DFT results

DD-r2SCAN gives a complex of silicon on a lattice site and magnesium on a lattice site in diamond (C) (in its lowest form at each charge) a lowest of the three principal elastic dipole components, charge -1, Fermi level pinned to the VBM (positive = lattice dilation) of 34.3 eV, a middle eigenvalue of the elastic dipole tensor, charge state -1, EF at the valence band maximum (positive for lattice expansion) of 54.9 eV and a largest principal elastic dipole component, q = -1, Fermi level referenced to and set at the VBM (positive sign for lattice dilation) of 57.3 eV. BEEF-vdW on rev-vdW-DF2 geometries gives an ordered monolayer of the phosphonic acid C8H19O3P (R-PO(OH)2 → RPO3* + H2, R = octyl) on clean Pt(111) (5 molecules per nm², 1 per cell) (remark: not checked against measurements) a per-molecule reaction energy ΔEr (from the uncoated surface and gaseous reactant, ΔEr < 0 favorable) of 0.43 eV and a work function of the unfunctionalized surface of 5.92 eV. optB88-vdW on rev-vdW-DF2 geometries predicts that an ordered monolayer of the alkene C6H12 (Ge-H* + R-CH=CH2 → Ge-CH2CH2R*, R = butyl) on Ge(111), with one H on each top Ge atom (remark: this kind of calculation missed its lab check) has a surface density that minimises the energy per molecule, of the two values 3.61 and 4.81 of 4.81 molecules/nm². DFT-r2SCAN gives interstitial chlorine in trigonal Al3Ni2 in P-3m1, no. 164 (another low site, Cl takes a site of Ni and pushes that atom out, Cl next to 4 Al, host Ni displaced off the lattice sites, 0.69 Å from the nearest ideal Ni site) a Cl Bader charge of -1.18 e and a Bader atomic volume of chlorine of 21.0 Å³.